First-principles data

InGaZnO$_{4}$ (amorphous, low density, 5.53 g/cm³), O atom (of those within 4 Å) whose 1s level changes most at an O vacancy holding one H (charge -1; with two electrons trapped on metals) by r²SCAN ΔSCF (remark: not checked against measurements; a learned potential made the glass; without the cell's charged background, about 0.2 eV higher per unit of positive charge; some sites may ionize in a larger cell; some sites aren't minima in HSE06; some sites include a lasting rearrangement of the glass; most sites are probably less stable than at charge +1) -> core-level O 1s binding-energy shift (relative to its element's mean in the defect-free film, mean over 24 sites) -0.25 eV, core-level O 1s binding-energy shift (relative to its element's mean in the defect-free film, lowest of 24 sites) -1.27 eV, core-level O 1s binding-energy shift (relative to its element's mean in the defect-free film, highest of 24 sites) 0.91 eV, core-level O 1s binding-energy shift (relative to its element's mean in the defect-free film, mean over the 3 sites where it's bonded to 2 In and 1 Ga) -0.38 eV, core-level O 1s binding-energy shift (relative to its element's mean in the defect-free film, mean over the 6 sites where it's bonded to 1 In, 1 Ga and 1 Zn) -0.56 eV, core-level O 1s binding-energy shift (relative to its element's mean in the defect-free film, mean over the 3 sites where it's bonded to 1 In, 1 Ga and 2 Zn) -0.14 eV